First-principles data

hybrid DFT (HSE06) gives Sb on Te's site in MgMoTeO6 (P21212) a transition level above valence band (+1/-1) of 2.09 eV and a transition level below conduction band (+1/-1) of 2.10 eV.